FeZn2Al6 [P-62m] was studied in r2SCAN, where its average DOS within approximately ±0.2 eV of the Fermi level equals 0.368 states/eV per atom.

In3Al2P5 [C2/m] (+2.4% biaxial strain in the (001) plane, other dimensions held) was studied in PET-OMat-S (machine-learned potential), where its strain energy per atom equals 11.99 meV/atom and its average in-plane stress (σxx + σyy)/2 (tensile > 0) equals 3.887 GPa.

LuBiO4 [P2_1/c] was studied in r2SCAN, where its reciprocal of the direction-averaged inverse hole effective mass equals 3.150 m_0.

Within PET-OMat-S (machine-learned potential), Ru7Ir3 [P-6m2] is found to have an incompressibility of 313 GPa.

Nb8In [I4/mmm] was studied in r2SCAN, where its incompressibility equals 163 GPa.

KCN5O2 [Cc] (-1.5% biaxial strain in the (001) plane) was studied in HSE06, where its calculated lowest direct band-gap energy E_dir equals 4.371 eV, its strain energy per atom equals 0.772 meV/atom and its average in-plane stress (σxx + σyy)/2 (tensile > 0) equals -0.288 GPa.

RuMnIr6 [P4/mmm] was studied in PBEsol, where its average DOS within approximately ±0.4 eV of the Fermi level equals 0.904 states/eV per atom and its maximum atom-resolved spin moment equals 2.537 μ_B.

NbSi2O6 [P-31m] (cell parameters taken from NbGe2O6) was studied in mBEEF, where its average DOS within approximately ±0.2 eV of the Fermi level equals 0.702 states/eV per atom.

SrIn2O4 [Ama2] was studied in r2SCAN, where its a equals 8.946 Å, its b equals 9.385 Å, its lattice parameter c equals 5.874 Å, its ρ equals 5.135 g cm⁻³, its mean nearest-neighbour distance equals 2.098 Å and its shortest In–X distance (X in the first shell) equals 2.029 Å.

GaAl3P3As [R3m] was studied in r2SCAN, where its incompressibility equals 86 GPa.

Within r2SCAN, chalcopyrite zinc silicon phosphide ((110)-plane biaxial strain: -2.4%, cell clamped out of plane) is found to have an electron band mass of 0.34 m_0. Measurements on unstrained ZnSiP2 (I-42d) find an electron mass of 0.4 m_e (single crystal).

Within PBEsol, Rh4PdNi [Amm2] is found to have an average DOS within approximately ±0.2 eV of the Fermi level of 1.864 states/eV per atom, a spin polarization near EF of -3.49 % and a maximum atom-resolved spin moment of 0.282 μ_B.